Calculated properties

Compound	Space group	Theory	Result
LiB2N2H11	P21/c	r2SCAN+rVV10	E above hull 42 meV per atom; cohesive energy (E_coh) 3.48 eV/atom; calculated density 0.94 g/cm^3
SrRh6Si4	P-6m2	r2SCAN	absorption cross section per particle volume (C_abs/V) for a small sphere immersed in water, 400 to 700 nm 15 μm²/μm³; absorption cross section per particle volume (C_abs/V) for a small sphere immersed in water, 700 to 1350 nm 4.4 μm²/μm³